At the harmonic transition-state theory on optB88-vdW//rev-vdW-DF2 level, SiH3SiHSiH3* → SiH3SiH* + SiH3* on the Si-terminated C49-TiSi2(021) surface (a < c < b) (remark: the same calculation in rev-vdW-DF2 missed its lab check on barriers; the saddle has no imaginary mode on a rigid slab) shows a log10 of the forward rate constant in s⁻¹ (200 °C) of 7.7, a log10 of the forward rate constant in s⁻¹ (300 °C) of 8.6, a log10 of the forward rate constant in s⁻¹ (400 °C) of 9.2 and a log10 of the backward rate constant in s⁻¹ (300 °C, per site at unit coverages) of 5.2.

At the harmonic transition-state theory on r2SCAN+rVV10//rev-vdW-DF2 level, the reaction CH3CHOH* → CH3CHO* + H* on Rh(111) (remark: the same calculation in rev-vdW-DF2 missed its lab check on barriers; the slab's lower magnetic state isn't used) shows a log10 of the forward rate constant in s⁻¹ (200 °C) of 6.8, a log10 of the forward rate constant in s⁻¹ (300 °C) of 7.9, a log10 of the forward rate constant in s⁻¹ (400 °C) of 8.7 and a log10 of the backward rate constant in s⁻¹ (300 °C, per site at unit coverages) of 4.0.

At the harmonic transition-state theory on r2SCAN+rVV10//rev-vdW-DF2 level, the reaction iPr-amd* → CH3CH(CH3)NC(CH2)NCH(CH3)CH3* + H* on Si-terminated CoSi2(111) (iPr-amd: N,N'-diisopropylacetamidinate) (remark: the same calculation in rev-vdW-DF2 missed its lab check on barriers) shows a log10 of the forward rate constant in s⁻¹ (200 °C) of 7.1, a log10 of the forward rate constant in s⁻¹ (300 °C) of 8.1, a log10 of the forward rate constant in s⁻¹ (400 °C) of 8.8 and a log10 of the backward rate constant in s⁻¹ (300 °C, per site at unit coverages) of 8.5.

At the harmonic transition-state theory on optB88-vdW//rev-vdW-DF2 level, the Langmuir–Hinshelwood step cyclo[C(CHC)CHCCHCHCH](a) + O(a) → cyclo[C(CHC)CCCHCHCH](a) + OH(a) over Ru(0001) (remark: the same calculation in rev-vdW-DF2 missed its lab check on barriers; a much lower path may exist) shows a log10 of the forward rate constant in s⁻¹ (200 °C, per site at unit coverages) of -6.9, a log10 of the forward rate constant in s⁻¹ (300 °C, per site at unit coverages) of -3.2, a log10 of the forward rate constant in s⁻¹ (400 °C, per site at unit coverages) of -0.6 and a log10 of the backward rate constant in s⁻¹ (300 °C, per site at unit coverages) of 2.8.